DFT results

r2SCAN with a full core hole run on am-InGaZnO₄, O atom (neighbours In at 2.12 Å (which has 4 O), Ga at 2.12 Å (6 O), In at 2.13 Å (6 O), In at 2.42 Å (6 O); 2.21 Å from the defect) at an O vacancy (charge +2; the missing O was bonded to 3 In and 1 Ga; nearest metals In at 2.1 Å, Ga at 2.3 Å, In at 2.5 Å, In at 3.0 Å and Ga at 3.3 Å), smeared by 1 eV, energy axis anchored to the peak position measured for ZnO (remark: such values missed their lab check; a learned potential made the glass; includes a lasting rearrangement of the glass) finished: onset of the O K-edge absorption (where the cross-section reaches 0.25 Mb) = 531.36 eV, centroid of the O K-edge absorption (over 528 to 548 eV) = 538.35 eV, peak energy of the O K-edge absorption (1st of 2 peaks) = 534.8 eV, peak energy of the O K-edge absorption (2nd of 2 peaks) = 546.9 eV